Simulation summary

According to MEAM (force field), the (10-11) surface of CoAl (R-3m) (4.7 Å film) has a surface energy of 1.33 J/m2. At the DFT (PBE) level, ordered Ga₀.₅Al₀.₅ (R3̄m) shows a density of states within about 0.4 eV of the Fermi level of 0.408 states/eV per atom. When bulk Bi2SeTe2 (R-3m) is measured, the band gap is 0.3 eV. According to hybrid DFT (HSE06), a 2D sheet of Bi₂SeTe₂ (R3̄m) (3 layers) has a theoretical band gap of 0.67 eV. According to DFT (PBE), the (010) surface plane of HfN₃Ti₂ (C2/c) (4.6 Å film) (remark: doubtful: it includes the strain energy of another functional's geometry) has a surface energy of 2.89 J/m2.